Calculated properties

WMoS4 (P-6m2), S vacancy, site 2g at 0 0 0.38
functional: DD-RSH-CAM
E(-/0) - E_VBM: 0.91 eV
E_CBM - E(-/0): 0.52 eV